Within rev-vdW-DF2 on r²SCAN+rVV10 geometries, the reaction Si-O + CH3OH → Si-OCH3 + H-O of one molecule with one Si-O bond in a-SiO2 with OH:Si = 1:6 (Si36O75H6 cell) (at one 1.63 Å bond picked for a low transition state, with the attacked Si bonded to 4 O, and the leaving O to 2 Si at an angle of 136° to the bond) (remark: not checked against measurements; the glass is a bond-switching model; other bonds change too) is found to have an energy of the molecule beside the bond before it reacts (relative to the free gas and the empty glass) of -0.20 eV. The reaction Si-C + HCl → Si-Cl + H-C of one molecule with one Si-C bond in hydrogenated a-SiC containing 42 atom % H (Si40C44H60 supercell) (at one 1.95 Å bond picked as typical, with the attacked Si bonded to 1 H and 3 C, and the leaving C to 4 Si at angles of 108°, 109° and 110° to the bond) was studied in r²SCAN+rVV10 (remark: not checked against measurements; the glass is a bond-switching model), where its energy of the molecule beside the bond before it reacts (relative to the free gas and the empty glass) equals 0.70 eV. The reaction Se-Se + H2 → Se-H + H-Se of one molecule with one Se-Se bond in amorphous As2Se3 (at one 2.36 Å bond picked as typical, with the attacked Se bonded to 1 Se and 1 As, and the leaving Se to 1 Se and 1 As at an angle of 108° to the bond) was studied in r²SCAN+rVV10 (remark: not checked against measurements; a learned potential made the glass), where its energy of the molecule beside the bond before it reacts (relative to the free gas and the empty glass) equals 0.55 eV. The reaction Al-O + HBr → Al-Br + H-O of one molecule with one Al-O bond in amorphous-phase Al2SiO5 (at one 1.92 Å bond picked for a low transition state and for a low product, with the attacked Al bonded to 5 O, and the leaving O to 3 Al at angles of 124° and 127° to the bond) was studied in r²SCAN on r²SCAN+rVV10 geometries (remark: not checked against measurements; a learned potential made the glass; the search is unsure in glasses with a metal), where its energy of the molecule beside the bond before it reacts (relative to the free gas and the empty glass) equals -0.24 eV.